[r²SCAN] ErFe8Al4 in I4/mmm: rigidity modulus = 64 GPa, Young's modulus = 164 GPa
[vdW-DF-cx] Cs2Se in Pnma: volume per atom = 42 Å^3/atom
[DD-RSH-CAM with spin-orbit coupling] Zr3SiO8 in I-42m: theoretical lowest direct band-to-band transition energy minus band gap in DD-RSH-CAM = 0.21 eV
[PBEsol] Sc4Zn in C2/m: incompressibility = 63 GPa
[HSE06] Rb2Zn3SiAs4 in C222: theoretical band gap Eg = 0.9 eV
[r²SCAN] SrAl2As2O7(10-11) in R32, another cut (remark: may be polar): surface energy per unit area = 1.3 J m-2
[r2SCAN+U] Mg2CoV2O8 in Cmce (remark: without scattering by spins): a-axis lattice thermal conductivity κ_lat at 300 K (r2SCAN+U, phonon BTE) = 8.29 W/mK, b-axis κL at 300 K from the phonon BTE with r2SCAN+U = 7.16 W/mK, lattice thermal conductivity along the c axis at 300 K (BTE, r2SCAN+U) = 8.39 W/mK, r2SCAN+U Boltzmann-transport lattice thermal conductivity κl along the highest-κ direction at 300 K = 8.39 W/mK, r2SCAN+U BTE mean phonon thermal conductivity at 300 K neglecting phonon-isotope scattering = 7.97 W/mK
[Eliashberg theory (on r2SCAN's linear response, with PBEsol's spin-orbit correction)] Sc2HfN3 in P-3m1: γ (r2SCAN, with SOC correction if any) = 3.32 mJ/(mol K²), anisotropic Eliashberg Tc (r2SCAN, with any spin-orbit correction) = 0.3 K, electron-phonon interaction constant λ = 0.35, isotropic Migdal–Eliashberg critical temperature = 0.3 K, clean-limit London penetration depth (r2SCAN, with any spin-orbit correction) = 43 nm, ξ0 (clean limit, r2SCAN + any SOC correction) = 3440 nm
[r²SCAN] TiS in P-6m2: magnetic moment per atom = 0.0 Bohr magnetons per atom
[r²SCAN] YZnPO in R-3m: enthalpy of formation = -2.1 eV per atom
[r²SCAN] ZrMo7 in P4/mmm: second-highest principal plasma energy divided by the highest = 1, flat-surface solar absorptance = 33 %, visible light transmittance of a film 10 nm thick = 13 %, plasmonic quality factor −ε1/ε2 at 633 nm = 0.12, reflectance at 633 nm = 63 %, 633 nm reflectivity contrast between light polarizations = 2 points
[r2SCAN+rVV10] Ag2HgI4 in P-42m: magnetic moment per atom = 0.0 Bohr magnetons per atom